| Crystal | Space group | Method | Bulk modulus B_0 [GPa] |
|---|---|---|---|
| Gd7Pt2Te2 | No. 44 | r2SCAN+rVV10 | 66 |
| Co2Ir | No. 164 | DFT (r2SCAN) | 261 |
| TmFe6Sn6 | No. 191 | DFT (r2SCAN) | 105 |
| Ni3Sn | No. 59 | DFT (r2SCAN) | 187 |
| fresnoite-type Ba2VSi2O8 | - | DFT (r2SCAN) | 90 |
| Hf2Pt3Zn | No. 99 | DFT (r2SCAN) | 184 |
| ZnGaON | No. 26 | DFT (r2SCAN) | 168 |
| CaLu2ZrN4 | No. 65 | DFT (r2SCAN) | 182 |